First-principles data

cubic Pt7Li4As6 (211) surface in Im-3m; r2SCAN (remark: on (211), next to Pt); r2SCAN CH4(g) dissociative chemisorption barrier: 1.32 eV; r2SCAN activation energy for dissociation of adsorbed CH4: 1.54 eV; r2SCAN transition-state energy for CH4 dissociation: 1.32 eV; r2SCAN final-state (FS) energy of CH4 split into neighbouring adsorbates: 0.67 eV
orthorhombic Cu3RhH (011) surface in Imma; r2SCAN (remark: on (011), next to Rh); r2SCAN CH4(g) dissociative chemisorption barrier: 0.47 eV; r2SCAN activation energy for dissociation of adsorbed CH4: 0.61 eV; r2SCAN transition-state energy for CH4 dissociation: 0.47 eV
tetragonal Ba8SiO6 (001) surface in I4/mmm; r2SCAN (remark: on the Ba2O side of (001), C next to Ba, H to Ba and O); r2SCAN CH4(g) dissociative chemisorption barrier: 0.58 eV; r2SCAN activation energy for dissociation of adsorbed CH4: 0.67 eV; r2SCAN transition-state energy for CH4 dissociation: 0.58 eV
RhTiVO6 in P21, (100) surface; r2SCAN (remark: on (100), C next to Rh, H to O and Rh); r2SCAN CH4(g) dissociative chemisorption barrier: 0.29 eV; r2SCAN activation energy for dissociation of adsorbed CH4: 0.80 eV; r2SCAN transition-state energy for CH4 dissociation: 0.29 eV